hydroxylated m-ZrO2(001) at a bridging OH coverage of 7.5 nm⁻², surface Zr atom (bonded to 6 O, and to O of the adsorbate; 1.0 Å below the adsorbate-free surface's top heavy atom) beside the adsorbed product of the step O-H* + AlMe2(OiPr) → O-AlMe(OiPr)* + CH4, θ = 0.93 nm⁻²; r2SCAN ΔSCF on r2SCAN+rVV10 geometries (remark: its lab check passed, but had no case like this; its calibration, in a metal, may not carry over; the product may have lower forms; less sure for a transition metal in a compound); Zr 3d5/2 binding energy (referenced to the vacuum level of the adsorbate-free surface, calibrated to one measured line) 186.54 eV